DFT results

HSE06 gives a neutral S-on-Pt antisite defect (site 2 of 2) in HfPt2S10Sn2 [No. 156] (pure-element reservoirs, 45-atom supercell) (remark: doubtful: it includes the strain energy of another functional's geometry) a formation energy E_f of 3.85 eV.
r2SCAN gives a neutral Au vacancy defect in AuGaSnZr [No. 47] (pure-element reservoirs, 32-atom supercell) a formation energy E_f of 0.89 eV.
r2SCAN predicts that a neutral interstitial H atom in Ca6Se8Zr [No. 225] (pure-element reservoirs, 30-atom supercell) has a formation energy E_f of 1.89 eV.
r²SCAN+rVV10 predicts that a neutral In-on-Al antisite defect (site 2 of 2) in Al2In3N8Sc3 [No. 156] (pure-element reservoirs, 32-atom supercell) has a formation energy E_f of 3.17 eV.
r2SCAN gives a neutral Rh vacancy defect in In5RhYb [No. 123] (pure-element reservoirs, 28-atom supercell) a formation energy E_f of 1.87 eV.
PBEsol gives a neutral Sn self-interstitial in Pb5S6Sn [No. 12] (pure-element reservoirs, 36-atom supercell) a formation energy E_f of 2.40 eV.
r²SCAN+rVV10 gives a neutral Te vacancy defect in BeGeK2Te4 [No. 82] (pure-element reservoirs, 32-atom supercell) (remark: doubtful: it includes the strain energy of another functional's geometry) a formation energy E_f of 1.29 eV.
r²SCAN+rVV10 gives a neutral Cu vacancy defect in a sheet of copper germanate (pure-element reservoirs, 30-atom supercell) (remark: not the ground state; doubtful: it includes the strain energy of another functional's geometry) a formation energy E_f of 3.24 eV.